Computed values

## amorphous InGaZnO4, Ga atom (bonded to 5 O; 2.89 Å from the defect) at interstitial H (charge +1; as a hydroxyl; nearest metals Zn at 2.3 Å, Zn at 2.3 Å, Zn at 2.5 Å, In at 2.6 Å and Ga at 2.9 Å)
DFT (r2SCAN) results
remark: not checked against measurements; a learned potential made the glass; without the cell's charged background, about 0.2 eV higher per unit of positive charge; with the core hole its sign may differ
initial-state Ga 1s binding-energy shift (relative to its element's mean in the defect-free film): 0.20 eV
initial-state Ga 1s binding-energy shift (relative to the same atom without the defect): 0.05 eV